Calculated properties

formula; symmetry; case; functional; remark; result
AlMe2(OiPr) adsorbed on dried amorphous SiO2, with strained, exposed Si and 1.4 free OH per nm²; -; molecularly adsorbed at 0.69 per nm²; r2SCAN+rVV10; "one small patch, and a learned potential made the glass; the surface is metastable, as it has a lower form; at best metastable, as a reacted form is lower in r2SCAN+rVV10"; "surface preparation energy (distortion to the adsorption geometry) 1.98 eV; energy cost of distorting the adsorbate from its free geometry to its adsorbed geometry 0.92 eV; interaction energy of the strained adsorbate and surface in the distortion/interaction analysis -5.29 eV; nonlocal dispersion contribution to the adsorption energy -0.45 eV"
FeCl(CO) + Cl⁻ channel of DEA to gaseous FeCl2(CO); -; -; CCSD(T)//ωB97X-D3(BJ); not checked against measurements; thermochemical reaction threshold ΔE(0 K) 0.12 eV
the gas-phase ion-pair formation e⁻ + BCl2(OiPr) → BCl(OiPr)⁺ + Cl⁻ + e⁻; -; -; ωB97M-V//ωB97X-D3(BJ); not checked against measurements; thermochemical reaction threshold ΔE(0 K) 7.78 eV
gaseous SnH2I2; -; name: dihydridodiiodotin; binary-encounter-Bethe (BEB) theory on Hartree-Fock orbitals with an ωB97M-V threshold; not checked against measurements; "total EI cross section (10 eV) 0.114 Å²; total EI cross section (12 eV) 1.44 Å²; total EI cross section (15 eV) 4.40 Å²; total EI cross section (20 eV) 8.39 Å²; total EI cross section (30 eV) 12.7 Å²; total EI cross section (50 eV) 15.0 Å²"
amorphous-phase InGaZnO4; -; "Zn atom (neighbours O at 1.84, 1.90 and 1.94 Å; nearest metal Ga at 2.76 Å; 2.76 Å from the defect) at an O vacancy (charge +2; the missing O was bonded to 1 Ga and 2 Zn; nearest metals Zn at 2.6 Å, Zn at 2.8 Å, Zn at 2.9 Å, Ga at 2.9 Å and Ga at 3.5 Å)"; LAK ΔSCF on r2SCAN geometries; "not checked against measurements; a learned potential made the glass; without the cell's charged background, about 0.2 eV higher per unit of positive charge"; core-electron binding energy shift ΔCEBE of Zn 2p from the Zn mean in the defect-free film 1.08 eV
amorphous SiC:H dielectric whose H atomic fraction is 42% (represented by Si40C44H60); -; one He atom, bottleneck in one glass cell, ring composition 14 Si + 14 C, center-to-nearest-atom distance 1.23 Å in the unperturbed host, shortest contact r(He···H) = 1.78 Å; rev-vdW-DF2 on r2SCAN+rVV10 geometries; "not checked against measurements; the glass is a bond-switching model"; "overall permeation barrier along the optimal minimum-energy path (MEP) through the glass, referenced to the isolated gas species 0.63 eV; percolation barrier for diffusion through the glass, measured from the deepest site 0.65 eV"
reaction Rh(acac)2* + H* → Rh(acac)* + Hacac* on Si-terminated MnP-type RhSi(011) (axes b < a < c); -; Hacac: acetylacetone (enol), acac: acetylacetonate; RPBE//rev-vdW-DF2; this method puts whole depositions too far uphill; surface reaction energy ΔE, each adsorbate in its own cell -0.12 eV
aminated m-HfO2(001) with 3.8 bridging NH2/nm² and 3.8 bridging OH/nm²; -; "Br atom (bonded to Hf of the surface; accepting an H bond from N, accepting 2 H bonds from O) of reacted HBr (split into Br (on Hf) and H (on O)), θ = 0.95 nm⁻²"; PBEsol ΔSCF on r2SCAN+rVV10 geometries; "not checked against measurements; the surface is metastable, as it has a lower form; other products may be lower"; Br 3d5/2 core-level shift (CLS) from the line of Br bound to H in gas-phase HBr -4.42 eV
non-crystalline In–Ga–Zn oxide with [In]:[Ga]:[Zn] = 1:3:2; -; "O atom (of a hydroxyl; neighbours Ga at 1.97 Å (which has 4 O), Zn at 2.00 Å (4 O), Zn at 2.08 Å (4 O); H at 1.013 Å; 1.01 Å from the defect) at interstitial H (charge +1; as a hydroxyl; nearest metals Ga at 2.5 Å, Zn at 2.6 Å, Zn at 2.6 Å, Zn at 2.7 Å and Zn at 2.7 Å)"; HSE06 ΔSCF on r2SCAN geometries; "a learned potential made the glass; without the cell's charged background, about 0.2 eV higher per unit of positive charge"; core-electron binding energy shift ΔCEBE of O 1s from the O mean in the defect-free film 1.66 eV
a-Ta2O5 with a surface OH coverage of 4.7 per nm²; -; "MoO2Cl2 adsorbed on a full inhibitor layer of butanethiol (bound by BuSH + OH* → C4H9S* + H2O; 3.1 per nm²), 1.27 nm² periodic slab model"; transition-state theory on HSE06-D3(BJ)//r2SCAN+rVV10; "not checked against measurements; one patch of a glass that a learned potential made; the slab has a lower form; with estimated vibrations"; "Arrhenius activation energy of molecular desorption at 400 °C 1.12 eV; base-10 logarithm of the rate constant for desorption of the intact molecule in s⁻¹ at 250 °C 8.0; base-10 logarithm of the rate constant for desorption of the intact molecule in s⁻¹ at 400 °C 10.4; base-10 logarithm of the rate constant for desorption of the intact molecule in s⁻¹ at 550 °C 12.0"
the reaction C2H5* + O* → CH3CH* + OH* on Mo(111); -; -; harmonic transition-state theory on RPBE//rev-vdW-DF2; -; "log10 of the forward rate constant in s⁻¹ at 200 °C, per site at unit coverages 4.0; log10 of the forward rate constant in s⁻¹ at 300 °C, per site at unit coverages 5.6; log10 of the forward rate constant in s⁻¹ at 400 °C, per site at unit coverages 6.7; lg(k_rev/s⁻¹) at 300 °C, site-normalised, unit coverages 7.7"
silicon carbide (SiC); F-43m; sheared along [-1-12] on (111), cell otherwise free to relax; DFT (r2SCAN); -; "change in volume when sheared to 1.4% strain 0.0 %; change in volume when sheared to 3.5% strain 0.0 %; change in volume when sheared to 7% strain -0.1 %; change in volume when sheared to 10.5% strain -0.1 %; change in volume when sheared to 14% strain -0.1 %; change in volume when sheared to 17.5% strain -0.1 %"
Si(100)-(2×1):Cl with one Cl per dimer atom; -; inhibitor layer of butanethiol (bound by BuSH + Cl* → C4H9S* + HCl), 1.18 nm² periodic slab model; HSE06-D3(BJ)//r2SCAN+rVV10; "r2SCAN+rVV10 missed its lab check on layers' densities and losses; this layer may not form"; incremental reaction energy per molecule from 5.1 to 5.9 molecules per nm² 0.45 eV
the reaction SiH2F2* → SiH2F* + F* on Ru/Si-terminated CsCl-type RuSi(110); -; -; harmonic transition-state theory on RPBE//rev-vdW-DF2; it probably has a faster way to split; "log10 of the forward rate coefficient in s⁻¹ at 200 °C -0.5; log10 of the forward rate coefficient in s⁻¹ at 300 °C 1.8; log10 of the forward rate coefficient in s⁻¹ at 400 °C 3.5; lg(k_rev/s⁻¹) at 300 °C, site-normalised, unit coverages 7.4; common logarithm of the reaction probability per molecule striking the surface from the gas at 300 °C -6.9"
AlClF(ads) → AlCl(ads) + F(ads) on Al-terminated γ-TiAl(110); -; -; r2SCAN+rVV10//rev-vdW-DF2; "the same calculation in rev-vdW-DF2 missed its lab check; the slab's lower magnetic state isn't used"; activation energy from the adsorbed reactant 0.66 eV
2-atom palladium cluster on the bare (001) face of β-Mo2N; -; most stable structure located, not reacted with the substrate; DFT-PBEsol; "the same calculation in r2SCAN+rVV10 missed its lab check; rests on an intact structure that is metastable against reacting with the surface"; "cluster binding energy per atom vs. separated adatoms on the surface (positive = bound) -0.46 eV; energy required to detach a single atom from the cluster onto the bare surface as an isolated adatom -0.92 eV; energy per metal atom referenced to the bulk phase of the metal 0.44 eV; cohesive energy per atom of the adsorbed cluster, including its bonding to the surface, vs. free atoms (positive = bound) 4.01 eV"
formation of SiH* and hfac* from SiHOC(CF3)(CHC(CF3)(O))* on the (0001) facet of Ru; -; hfac: hexafluoroacetylacetonate; harmonic transition-state theory on optB88-vdW//rev-vdW-DF2; the same calculation in rev-vdW-DF2 missed its lab check on barriers; "log10 of the forward rate coefficient in s⁻¹ at 200 °C 9.3; log10 of the forward rate coefficient in s⁻¹ at 300 °C 9.9; log10 of the forward rate coefficient in s⁻¹ at 400 °C 10.3; lg(k_rev/s⁻¹) at 300 °C, site-normalised, unit coverages 9.0"
S on Hf's site in free-standing monolayer 1T-HfS2; -; -; hybrid DFT (HSE06); -; "stable charge state at midgap Fermi level 0.00 e; maximum stable charge state 0.00 e; lowest thermodynamically stable charge state -2 e"
O vacancy with added H and OH near the interface of amorphous SiO2 on amorphous InGaZnO4 (model 2); -; z = 5.7 Å into amorphous SiO2, with z = 0 at interface 1; DFT (r2SCAN); "one site in one model; a lower structure may be missing; not checked against measurements"; "binding energy (positive if bound) relative to a free H atom and a free OH radical (charge 0 before and after) 7.15 eV; binding energy (positive if bound) relative to a free H atom and a free OH radical (Fermi level at the VBM of amorphous InGaZnO4) 5.59 eV; binding energy (positive if bound) relative to a free H atom and a free OH radical (Fermi level at mid-gap of amorphous InGaZnO4) 7.10 eV; binding energy (positive if bound) relative to a free H atom and a free OH radical (Fermi level at the CBM of amorphous InGaZnO4) 7.15 eV"
Er-doped monoclinic Hf0.5Zr0.5O2 (P21/c) with Er on 6.25% of cation sites and charge-compensating vacancies on 1.56% of O sites; -; lattice-matched to the polar phase's (111) plane under 0% biaxial strain, own minimum-energy orientation, cation disorder from a single Hf15Zr15Er2O63 SQS; HSE06 on r2SCAN+rVV10 geometries; "not checked against measurements; the monoclinic phase is strongly distorted; 4f levels left out"; calculated band gap (counting any defect levels) 5.40 eV
rhodium–tungsten neutral-atom pair in isolation; -; lowest state found, E(AB) − E(A) − E(B); scalar-relativistic CCSD(T); not checked against measurements; "V(r = 0.4 Å) 7534.0 eV; V(r = 0.45 Å) 5221.6 eV; V(r = 0.5 Å) 3674.2 eV; V(r = 0.6 Å) 1964.1 eV; V(r = 0.7 Å) 1118.6 eV; V(r = 0.8 Å) 648.7 eV"
XeF2 on an a-Al2O3 slab with a surface density of 7.2 F per nm²; -; coverage 0.90 per nm², reacted: split into Xe (unbound) and 2 × F (on Al), 2 Xe-F bonds opened; HSE06-D3//r2SCAN+rVV10; "not checked against measurements; one small patch, and a learned potential made the glass; the surface is metastable, as it has a lower form; other products may be lower"; E_ads for reactive adsorption from the gas phase (negative if exothermic) -3.03 eV
gas-phase reaction Al(CH3CH(CH2)CH3)2(acac) → Al(CH3C(O)CHC(CH2)O)(CH3CH(CH2)CH3) + CH3CH(CH3)CH3; -; acac: acetylacetonate; CCSD(T)//PBE0-D3(BJ); the same calculation in ωB97M-V missed its lab check on main-group barriers; activation enthalpy ΔH‡ at 298 K, one step 220.1 kJ/mol
hexagonal lanthanum oxide; P-3m1; O vacancy, charge -1, spin 1/2, on the O site with 6 La at a mean 2.73 Å, about C3v symmetry, nucleus: La with 6 O at 2.37 to 2.85 Å, 3.72 Å from the atom with the most spin, mean of 3 alike; hybrid DFT (HSE06); "this charge is never the stable one; the defect's images may have set the spin's place"; "net spin within the atom's Voronoi cell 0.079 electrons; spin-up minus spin-down s occupation in the atom's PAW sphere 0.001 electrons; p-orbital spin population in the atom's PAW sphere 0.003 electrons; integrated d spin density inside the atomic PAW sphere 0.028 electrons; atomic f spin population ρf (PAW sphere) 0.008 electrons"
clean W(110) surface; -; "reaction Hf(OiPr)4 → Hf(OiPr)3* + OiPr* (Hf(OiPr)4 = tetraisopropoxohafnium) at a full inhibitor layer of butanethiol (bound by BuSH → C4H9* + S* + ½ H2; 2.7 per nm²), less one molecule per cell,, 1.48 nm² periodic slab model"; r2SCAN+rVV10; "an unconfirmed saddle; the inhibitors move aside, over an unknown barrier"; "interatomic distance between the reacting hafnium and oxygen atoms at the transition state 2.94 Å; interatomic distance between the reacting hafnium and tungsten atoms at the transition state 3.03 Å; interatomic distance between the reacting oxygen and tungsten atoms at the transition state 1.97 Å"
the first intermediate in the aqueous cleavage of the Si-O bond of Si(OH)-O at a corner of the prism Si6O9, on the edge between its two triangles, whose other corners bear H (a cluster model of SiO2) by water (helped by H3PO4); -; "3 further explicit waters, etchant at 1 mol/L, associative path; at this point: adduct"; ωB97M-V/SMD//B3LYP-D4; -; "Wiberg bond order between the central Si and the leaving O 0.66; IAO partial charge of the central Si 1.87 e; net atomic charge of the leaving O from IAO population analysis -1.00 e"
gaseous SnHBr2⁻; -; singlet, anion of: dibromohydridotin; ωB97X-D3(BJ); -; "Sn–H separation 1.781 Å; tin–bromine distance (centre to ligand) 2.626 Å; Br–Sn–Br interatomic angle 98 °; Br–Sn–H interatomic angle 92 °"
gaseous PtMe; -; name: methylplatinum; binary-encounter-Bethe (BEB) theory on Hartree-Fock orbitals with an ωB97M-V threshold; "not checked against measurements; its ionization threshold is unsure; Hartree-Fock's electronic state may differ from DFT's"; "total EI cross section (10 eV) 0.134 Å²; total EI cross section (12 eV) 0.814 Å²; total EI cross section (15 eV) 2.20 Å²; total EI cross section (20 eV) 4.57 Å²; total EI cross section (30 eV) 7.48 Å²; total EI cross section (50 eV) 9.66 Å²"
a shorted capacitor of wurtzite Al0.67Sc0.33N (0001) between Pt(111) electrodes; -; 8 cation planes thick, ordered alloy with zigzag chains of the rarer cation, at +2% biaxial strain, fcc Pt strained to fit the film, abrupt single-domain model, planes counted from the interface that the polarization points away from; r2SCAN+rVV10; not checked against measurements; "layer-resolved density of states at EF for cation layer 7 0.011 per eV per cation; layer-resolved density of states at EF for cation layer 8 0.021 per eV per cation"
NbSi2-on-NbSi2(10-12) thermal ALD (Si-terminated starting surface, NbBr5 pulse then SiH3Cl pulse); -; doses: 10 Pa for 2 s then 100 Pa for 10 s, with 5 s purges; a mean-field microkinetic model on optB88-vdW//rev-vdW-DF2 (worse than guessing on published processes); "this model missed its lab check; some by-products' volatility is assumed; saturation is unsure, as dense layers rebuild the surface; etching; that may be false, as this functional puts deposition too far uphill; the amount may depend on the film's assumed reach"; "net number of Nb atoms deposited per unit area per cycle at 200 °C -2.8 atoms/nm²; net number of Si atoms deposited per unit area per cycle at 200 °C -5.5 atoms/nm²; net number of Nb atoms deposited per unit area per cycle at 300 °C -5.0 atoms/nm²; net number of Si atoms deposited per unit area per cycle at 300 °C -10 atoms/nm²; net number of Nb atoms deposited per unit area per cycle at 400 °C -5.0 atoms/nm²; net number of Si atoms deposited per unit area per cycle at 400 °C -10 atoms/nm²"
H_i in a-In-Ga-Zn-O (In:Ga:Zn = 2:1:2); -; mean of 4 sites, each with 2 In nearest neighbours; hybrid DFT (HSE06); "a learned potential made the glass; probably too shallow; leaves out levels buried in the valence band"; occupied Kohn-Sham level of H relative to the CBM, charge state -1 -1.88 eV
wurtzite AlN carrying Zn on the cation sublattice at 2.08% site occupancy and O on the anion sublattice at 2.08% site occupancy; -; fully relaxed Al47ZnN47O supercell, one special quasi-random structure; hybrid DFT (HSE06); the same calculation in r2SCAN+rVV10 missed its lab check; "ordinary component of the high-frequency dielectric tensor, E ⊥ c 4.12; ε∞ parallel to c 4.30"